Q: What does GFN1-xTB (tight binding) give for rhombohedral lead tin selenide Pb₄SnSe₅ in R3̄m (at a pressure of 4.5 GPa)?
A: The volume per atom is 24 Å³ per atom.

Task: estimate the TPSS result for TiW2Al5 in P4/mmm.
Answer: volume per atom 15 Å³ per atom

Task: estimate the HSE06+D3(BJ) result for trigonal titanium tin tantalum sulfide TiSnTaS₆ in P3m1 (under uniaxial strain of -0.5% in the [112̄0] direction).
Answer: theoretical energy band gap 0.0 eV

Q: What does HLE17 give for cubic barium strontium silver antimonide BaSrAgSb in F4̄3m?
A: The average electron effective mass is 0.21 m₀.

Q: What does PET-OMat-S (machine-learned potential) give for tetragonal intermetallic Co₅Al₄Pb in P4/mmm?
A: The E_f is -0.3 eV/atom.

Task: estimate the rev-vdW-DF2 result for orthorhombic PtNO₂F₆ in Cmmm.
Answer: density of states within about 0.2 eV of the Fermi energy 0.708 states/eV per atom, spin polarization near E_F -71.43 % and largest on-site spin moment 0.454 Bohr magnetons

Task: estimate the MACE-MPA-0 (machine-learned potential) result for hexagonal barium tin oxide BaSn₃O₄ in P6̄2c.
Answer: elastic stiffness constant C44 29.05 GPa, Poisson's ratio (Hill) 0.299, v_L (polycrystal) 3.360 km s⁻¹, aggregate shear-wave velocity V_S 1.798 km s⁻¹ and Debye temperature from elastic wave velocities 220.0 K

Task: estimate the MACE-MPA-0 (machine-learned potential) result for tetragonal lanthanum hafnium rhodium germanide La₂HfRh₄Ge₃ in P4̄m2.
Answer: elastic stiffness constant C44 34.48 GPa, Poisson's ratio (Hill) 0.361, v_L (polycrystal) 4.190 km s⁻¹, aggregate shear-wave velocity V_S 1.952 km s⁻¹ and Debye temperature from elastic wave velocities 242.8 K

Task: estimate the HISS result for Ru2FeAl in Fm-3m (remark: not the ground state).
Answer: theoretical energy band gap 0.0 eV

Task: estimate the MACE-MPA-0 (machine-learned potential) result for Ta2V4FeIr in Pm.
Answer: E_f -0.3 eV/atom

Q: What does rVV10 give for C5H5NO3S in P21/c (at 6 GPa) (remark: doubtful)?
A: The hole effective mass (harmonic mean over directions) is 4.841 m₀.

Task: estimate the PBEsol result for cubic intermetallic Hf₃NbRh₁₂ in Im3̄m (at a pressure of 4 GPa).
Answer: volume per atom 14 Å³ per atom

Q: What does HSE06 give for CoAl2SO8 in Cmmm (-0.8% biaxial strain in the (001) plane)?
A: The largest Al–ligand distance in the first coordination shell is 1.987 Å and the perpendicular strain ε_⊥ along the (001) normal is 0.347 %.

Task: estimate the r2SCAN result for tetragonal TiZrSnBaO₆ in P4mm ((001)-plane biaxial strain: -0.75%).
Answer: perpendicular strain ε_⊥ along the (001) normal 1.504 %

Q: What does LDA give for MgIrAgIn in P42/mmc?
A: The density of states within about 0.4 eV of the Fermi energy is 0.393 states/eV per atom.

Task: estimate the PBEsol result for trigonal intermetallic Ir₂Co₃Ag in P3m1.
Answer: volume per atom 13 Å³ per atom